{"formula": "a (001) superlattice of anatase TiO2 and SnO2", "case": "2 and 1 cation planes in turn, stress-free, space group I41/amd, the ideal anatase cell's axes a ≤ b, single domain at 0 K and fixed strain", "xc": "DFT-LDA", "remark": "the same calculation in r2SCAN+rVV10 missed its lab check", "mean static permittivity": 38.5, "static permittivity normal to the layers": 16.0, "static permittivity along a": 49.7, "static permittivity along b": 49.7, "static permittivity along c": 16.0}
{"formula": "Hf0.5Zr0.5O2:Ga,P (3.12 and 3.12 cat%, respectively) in the monoclinic P21/c phase", "case": "fully relaxed Hf15Zr15GaPO64 supercell, one special quasi-random structure", "xc": "HSE06 hybrid DFT", "mean static permittivity (at fixed strain)": 18.4, "lowest principal static permittivity (at fixed strain)": 15.6, "middle principal static permittivity (at fixed strain)": 18.9, "highest principal static permittivity (at fixed strain)": 20.7}